Simulation summary

r2SCAN+rVV10 gives rock salt GaN with Zn on 12.5% of the cation sites and Ge on 12.5% of the cation sites (stress-free, one quasi-random Ga36Zn6Ge6N48 cell) a mean Bader charge of Ga of 1.75 e, a mean Bader charge of Ge of 2.12 e, a mean Bader charge of Zn of 1.22 e and a mean Bader charge of N of -1.73 e.